Simulation summary

r2SCAN+rVV10 gives a slab model of the antipolar orthorhombic Pbca HfO2 (100) surface (free-standing, 6 cation layers) (hkl for a 10.0 × 5.2 × 5.0 Å cell, ε_biax = +3%, bare) (remark: not checked against measurements; it may have no barrier to the lower form; only metastable; the k-mesh can miss a band edge) a VBM depth below the mean vacuum level of the two faces of 7.45 eV, an electron affinity χ (two-surface average) of 3.30 eV and a computed energy gap (counting any surface states) of 4.15 eV.
HSE06 on r2SCAN+rVV10 geometries gives a freestanding ZrO2 membrane with (101) faces and 8 cation layers, derived from the polar oIII polymorph (Pca2_1) (polar axis c, with 1 × (O²⁻ added on the positive face and O²⁻ taken off on the negative face) per 37 Å² cell) (remark: not checked against measurements; the k-mesh can miss a band edge) an ionization energy (IE) of the surface toward which the polarization points of 7.16 eV, a VBM depth below the vacuum level of the negative polar face of 5.83 eV, an EA (positive polar face) of 2.73 eV, an E_vac − E_CBM at the negative polar face of 1.39 eV and a computed energy gap (counting any surface states) of 4.43 eV.
one-shot HSE06 on r2SCAN+rVV10 orbitals and geometries gives a freestanding Hf0.5Zr0.5O2 membrane with (101) faces and 8 cation layers, derived from the polar oIII polymorph (Pca2_1) (polar axis c, Hf and Zr in alternate planes, at -1.5% biaxial strain, bare, faces named by its polarization as cut) (remark: not checked against measurements; the film left that phase as it relaxed, and what it became depends on the search; the k-mesh can miss a band edge) an ionization energy (IE) of the surface toward which the polarization points of 7.37 eV, a VBM depth below the vacuum level of the negative polar face of 7.18 eV, an EA (positive polar face) of 2.25 eV, an E_vac − E_CBM at the negative polar face of 2.06 eV and a computed energy gap (counting any surface states) of 5.12 eV.